{"formula": "Fe2PtPdNi2", "sg": "P2/m", "case": "+1.5% shear strain between [001] and [010]", "xc": "DFT (PBE)", "⟨d_NN⟩ [Å]": 2.517, "shortest Pt–neighbor distance in the first coordination shell [Å]": 2.656, "longest Pt bond length in the first coordination shell [Å]": 2.690}
{"formula": "ordered GeS0.5Te0.5", "sg": "No. 6", "case": "+2% biaxial strain in the (001) plane, other dimensions held", "xc": "DFT (PBEsol)", "⟨d_NN⟩ [Å]": 2.567, "shortest Ge–neighbor distance in the first coordination shell [Å]": 2.427, "longest Ge bond length in the first coordination shell [Å]": 2.553}
{"formula": "Ge2 S1 Se3 Sn2", "sg": "No. 6", "case": "+0.75% shear strain between [001] and [100]", "xc": "r²SCAN+rVV10", "⟨d_NN⟩ [Å]": 2.581, "shortest Se–neighbor distance in the first coordination shell [Å]": 2.523, "longest Se bond length in the first coordination shell [Å]": 2.804}
{"formula": "Ge1 Sb2 Se4", "case": "nanosheet", "xc": "DFT (PBEsol)", "⟨d_NN⟩ [Å]": 2.756, "distance between the outermost atomic planes [Å]": 10.29, "length of lattice vector a [Å]": 3.944, "mean Sb-site bond distance (CN = 6) [Å]": 2.869}
{"formula": "Ge2 Mg4 N8 Si1 Sn1", "sg": "No. 1", "case": "+0.75% shear strain between [001] and [100]", "xc": "DFT (PBE)", "⟨d_NN⟩ [Å]": 1.904, "shortest N–neighbor distance in the first coordination shell [Å]": 1.773, "longest N bond length in the first coordination shell [Å]": 2.175}
{"formula": "CuInSn2P4", "sg": "I-4", "case": "+2.4% shear strain between [100] and [001]", "xc": "DFT (PBEsol)", "⟨d_NN⟩ [Å]": 2.369, "shortest Cu–neighbor distance in the first coordination shell [Å]": 2.270, "longest Cu bond length in the first coordination shell [Å]": 2.279}
{"formula": "aluminum nitride (AlN)", "case": "-2.4% uniaxial strain along [11-20], other dimensions held", "xc": "DFT (PBEsol)", "⟨d_NN⟩ [Å]": 1.873, "shortest N–neighbor distance in the first coordination shell [Å]": 1.873, "longest N bond length in the first coordination shell [Å]": 1.893}
{"formula": "NbCo2", "sg": "Fd-3m", "case": "on the lattice of NbRu2", "xc": "DFT (PBEsol)", "⟨d_NN⟩ [Å]": 2.668, "mean Co-site bond distance (CN = 6) [Å]": 2.523}
{"formula": "Sb2 Se1 Te2", "sg": "No. 160", "case": "+1% uniaxial strain along [1-100], other dimensions held", "xc": "PBE+D3(BJ)", "⟨d_NN⟩ [Å]": 2.957, "shortest Te–neighbor distance in the first coordination shell [Å]": 2.989, "longest Te bond length in the first coordination shell [Å]": 3.187}
{"formula": "Hf1 S1 Te1", "case": "nanosheet, +1% biaxial strain in its plane", "xc": "DFT (PBEsol)", "⟨d_NN⟩ [Å]": 2.646, "distance between the outermost atomic planes [Å]": 3.177, "shortest S–neighbor distance in the first coordination shell [Å]": 2.528, "longest S bond length in the first coordination shell [Å]": 2.528}
{"formula": "Gd2 N3 Ti1", "sg": "No. 71", "case": "+2% biaxial strain in the (100) plane, other dimensions held", "xc": "DFT (PBEsol)", "⟨d_NN⟩ [Å]": 2.272, "shortest Ti–neighbor distance in the first coordination shell [Å]": 2.197, "longest Ti bond length in the first coordination shell [Å]": 2.405}
{"formula": "trigonal tellurium", "case": "at 1 GPa", "xc": "PBE+D3(BJ)", "remark": "doubtful", "⟨d_NN⟩ [Å]": 2.933}
{"formula": "Ba1 Hf1 O6 Sr1 Ti1", "sg": "No. 216", "case": "on the lattice of BaSrHfZrO6", "xc": "DFT (PBE)", "⟨d_NN⟩ [Å]": 2.238, "mean Ti-site bond distance (CN = 6) [Å]": 2.045}
{"formula": "Ge1 Li2 Pb1 S4", "sg": "No. 82", "case": "-3% biaxial strain in the (001) plane, other dimensions held", "xc": "DFT (PBEsol)", "⟨d_NN⟩ [Å]": 2.338, "shortest Li–neighbor distance in the first coordination shell [Å]": 2.373, "longest Li bond length in the first coordination shell [Å]": 2.465}
{"formula": "C1 N3 Nb1 W3", "sg": "No. 8", "case": "+3% biaxial strain in the (001) plane, other dimensions held", "xc": "DFT (PBE)", "⟨d_NN⟩ [Å]": 2.232, "shortest Nb–neighbor distance in the first coordination shell [Å]": 2.254, "longest Nb bond length in the first coordination shell [Å]": 2.279}
{"formula": "VWO5", "sg": "I4mm", "case": "on the lattice of SnWO5", "xc": "DFT (r2SCAN)", "⟨d_NN⟩ [Å]": 1.897, "mean V-site bond distance (CN = 5) [Å]": 1.929}
{"formula": "In3 N2 P1", "sg": "No. 8", "case": "+3.6% shear strain between [001] and [010]", "xc": "DFT (PBE)", "⟨d_NN⟩ [Å]": 2.253, "shortest P–neighbor distance in the first coordination shell [Å]": 2.457, "longest P bond length in the first coordination shell [Å]": 2.540}
{"formula": "Pb3HfNb2O9", "sg": "Cmmm", "case": "+1% biaxial strain in the (001) plane, other dimensions held", "xc": "DFT (r2SCAN)", "⟨d_NN⟩ [Å]": 2.208, "shortest Nb–neighbor distance in the first coordination shell [Å]": 2.023, "longest Nb bond length in the first coordination shell [Å]": 2.070}
{"formula": "Ni2GeSi", "sg": "Pmc21", "case": "+0.75% shear strain between [001] and [010]", "xc": "DFT-LDA", "⟨d_NN⟩ [Å]": 2.273, "shortest Si–neighbor distance in the first coordination shell [Å]": 2.245, "longest Si bond length in the first coordination shell [Å]": 2.739}
{"formula": "lanthanum copper oxyselenide (LaCuOSe)", "sg": "No. 129", "case": "-2.4% biaxial strain in the (001) plane, other dimensions held", "xc": "DFT (PBEsol)", "⟨d_NN⟩ [Å]": 2.392, "shortest Cu–neighbor distance in the first coordination shell [Å]": 2.455, "longest Cu bond length in the first coordination shell [Å]": 2.455}
{"formula": "Bi1 Fe1 Nb1", "sg": "No. 216", "case": "on the lattice of NbFeSb", "xc": "DFT (r2SCAN)", "⟨d_NN⟩ [Å]": 2.565, "mean Bi-site bond distance (CN = 4) [Å]": 2.565}
{"formula": "AgAuSn2", "sg": "P-3m1", "case": "on the lattice of AgCuSn2", "xc": "DFT (PBE)", "⟨d_NN⟩ [Å]": 2.760, "mean Au-site bond distance (CN = 8) [Å]": 2.781}
{"formula": "Cu2 In1 La1", "sg": "No. 225", "case": "-4.5% uniaxial strain along [111], other dimensions held", "xc": "DFT (PBEsol)", "⟨d_NN⟩ [Å]": 2.772, "shortest In–neighbor distance in the first coordination shell [Å]": 2.743, "longest In bond length in the first coordination shell [Å]": 2.938}
{"formula": "Mo3ReS8", "sg": "Imm2", "case": "+3.6% shear strain between [001] and [010]", "xc": "PBE+D3(BJ)", "⟨d_NN⟩ [Å]": 2.391, "shortest Mo–neighbor distance in the first coordination shell [Å]": 2.396, "longest Mo bond length in the first coordination shell [Å]": 2.441}
{"formula": "SnSb2Te4", "case": "sheet, +3% uniaxial strain in its plane, at right angles to a shortest lattice vector", "xc": "DFT (PBEsol)", "⟨d_NN⟩ [Å]": 3.043, "distance between the outermost atomic planes [Å]": 10.89, "shortest Te–neighbor distance in the first coordination shell [Å]": 2.983, "longest Te bond length in the first coordination shell [Å]": 3.170, "resulting in-plane strain in the transverse direction [%]": -0.663}
{"formula": "AlP2N3", "sg": "P3m1", "case": "on the lattice of AlB2N3", "xc": "PBE+D3(BJ)", "⟨d_NN⟩ [Å]": 1.746, "mean P-site bond distance (CN = 3) [Å]": 1.717}
{"formula": "tin telluride (SnTe)", "sg": "No. 225", "case": "on the lattice of GeTe", "xc": "DFT (r2SCAN)", "⟨d_NN⟩ [Å]": 2.987, "mean Sn-site bond distance (CN = 6) [Å]": 2.987}
{"formula": "Fe1 H1 Se2", "sg": "No. 58", "case": "+2.4% biaxial strain in the (001) plane, other dimensions held", "xc": "DFT (PBEsol)", "⟨d_NN⟩ [Å]": 1.890, "shortest Se–neighbor distance in the first coordination shell [Å]": 1.723, "longest Se bond length in the first coordination shell [Å]": 1.723}
{"formula": "Co2PtNiSi4", "sg": "Pm", "case": "+6.75% shear strain between [100] and [010]", "xc": "DFT (PBE)", "⟨d_NN⟩ [Å]": 2.285, "shortest Pt–neighbor distance in the first coordination shell [Å]": 2.398, "longest Pt bond length in the first coordination shell [Å]": 2.868}
{"formula": "ordered Sn0.125Si0.875C", "sg": "No. 156", "case": "+6.75% shear strain between [11-20] and [0001]", "xc": "DFT (PBE)", "⟨d_NN⟩ [Å]": 1.904, "shortest C–neighbor distance in the first coordination shell [Å]": 1.856, "longest C bond length in the first coordination shell [Å]": 2.069}
{"formula": "yttrium oxide (Y2O3)", "sg": "No. 167", "case": "on the lattice of In2O3", "xc": "DFT (PBEsol)", "⟨d_NN⟩ [Å]": 2.136, "mean Y-site bond distance (CN = 6) [Å]": 2.199}
{"formula": "Bi2 Ge1 S1 Te3", "case": "nanosheet, +1.5% uniaxial strain in its plane, at right angles to a shortest lattice vector", "xc": "DFT-LDA", "⟨d_NN⟩ [Å]": 2.885, "distance between the outermost atomic planes [Å]": 10.45, "shortest Ge–neighbor distance in the first coordination shell [Å]": 2.777, "longest Ge bond length in the first coordination shell [Å]": 3.001, "resulting in-plane strain in the transverse direction [%]": -0.359}